DFT results

PdPaI6 [No. 12]
functional: r²SCAN+rVV10
hole mass (at 2° from c): 0.39 m_e
hole mass (along b): 4.4 m_e
hole mass (at 2° from the normal to the bc plane): 39 m_e

Ba2CrO3F [No. 129]
functional: r²SCAN+U
hole mass (in the ab plane): 2.2 m_e

BaAt2·2H2O [No. 15]
functional: DFT (r2SCAN)
hole mass (along c): 0.35 m_e
hole mass (along b): 2.2 m_e
hole mass (normal to the bc plane): 23 m_e

C6H7BrO4 [No. 2]
functional: r²SCAN+rVV10
hole mass (at 9° from the normal to the ac plane): 4.4 m_e
hole mass (at 30° from [101]): 11 m_e
hole mass (at 6° from [10−1]): 16 m_e

SiOCl2 [No. 2]
functional: r²SCAN+rVV10
hole mass (at 19° from [10−1]): 2.1 m_e
hole mass (at 7° from [1−10]): 4.9 m_e
hole mass (at 12° from [111]): 19 m_e

C11H8ClN3O [No. 2]
functional: r²SCAN+rVV10
hole mass (at 9° from c): 2.1 m_e
hole mass (at 2° from b): 5.5 m_e
hole mass (at 2° from the normal to the bc plane): 32 m_e

LiBa2Ge3 [No. 70]
functional: DFT (r2SCAN)
hole mass (along b): 0.89 m_e
hole mass (along c): 1.2 m_e
hole mass (along a): 3.1 m_e

KCrAs2OSe6 [No. 5]
functional: r²SCAN+rVV10
hole mass (at 24° from the normal to the ab plane): 1.9 m_e
hole mass (at 9° from [10−1]): 4.4 m_e
hole mass (along b): 6.6 m_e

CaZn(SO4)2 [P-3]
functional: DFT (r2SCAN)
hole mass (in the ab plane): 3.3 m_e
hole mass (along c): 2.9 m_e

UNbO5 [No. 17]
functional: r²SCAN+U
hole mass (along a): 26 m_e
hole mass (along c): 35 m_e

Cs2CuAuCl6 [No. 139]
functional: r²SCAN+rVV10
hole mass (in the ab plane): 0.28 m_e
hole mass (along c): 1.0 m_e

Ag2PHSe4 [No. 1]
functional: DFT (r2SCAN)
hole mass (at 21° from [111]): 0.69 m_e
hole mass (at 12° from [10−1]): 1.0 m_e
hole mass (at 9° from [1−11]): 4.0 m_e

FrNiCoF6 [No. 74]
functional: r²SCAN+U
hole mass (along b): 1.1 m_e
hole mass (along a): 6.1 m_e
hole mass (along c): 8.1 m_e

UV2O8 [No. 62]
functional: DFT (r2SCAN)
hole mass (along b): 4.2 m_e
hole mass (along c): 11 m_e
hole mass (along a): 14 m_e

TlBeCrTe3 [P21/m]
functional: r²SCAN+rVV10
hole mass (along b): 0.52 m_e
hole mass (at 9° from [10−1]): 0.58 m_e
hole mass (at 8° from [101]): 1.1 m_e

Ba3AgNb2O9 [No. 12]
functional: DFT (r2SCAN)
hole mass (at 21° from [101]): 0.93 m_e
hole mass (along b): 1.1 m_e
hole mass (along [10−1]): 20 m_e

TlSbF6 [No. 166]
functional: DFT (r2SCAN)
hole mass (in the ab plane): 2.7 m_e
hole mass (along c): 5.0 m_e

LiYbP4O12 [C2/c]
functional: DFT (r2SCAN)
hole mass (at 4° from c): 32 m_e

SrCr2PaO8 [No. 119]
functional: r²SCAN+U
hole mass (in the ab plane): 6.9 m_e
hole mass (along c): 2.0 m_e

C26H20N2O8 [P-1]
functional: r²SCAN+rVV10
hole mass (along a): 1.2 m_e

BeHBr [Cmc21]
functional: r²SCAN+rVV10
hole mass (along b): 0.93 m_e
hole mass (along a): 1.6 m_e
hole mass (along c): 1.8 m_e

C12H18Cl4N2OZn [No. 2]
functional: r²SCAN+rVV10
hole mass (at 3° from a): 1.9 m_e
hole mass (at 11° from the normal to the ac plane): 25 m_e

PdBrCl [P21/c]
functional: r²SCAN+rVV10
hole mass (along b): 1.4 m_e
hole mass (at 17° from the normal to the ab plane): 1.9 m_e
hole mass (at 17° from a): 3.2 m_e

Ba3Sr3As2P4 [No. 189]
functional: r²SCAN+rVV10
hole mass (in the ab plane): 1.2 m_e
hole mass (along c): 0.54 m_e